DFT results

When a (1 4 1)-oriented Al₂GaP₃ surface (Imm2, orthorhombic) is calculated with r2SCAN, the surface energy per unit area is 1.23 J/m². We ran r2SCAN on a (0 0 1)-oriented FeB-type ZrGe surface and found that its surface energy per unit area is 1.41 J/m². When a (1 0 -1)-oriented Tl₂Te₃ surface (C2/c, monoclinic) is calculated with r2SCAN, the surface energy per unit area is 0.16 J/m². We ran r2SCAN on a (2 1 0)-oriented GaFeCo₂ surface (Fm-3m, cubic) and found that its surface energy per unit area is 2.45 J/m².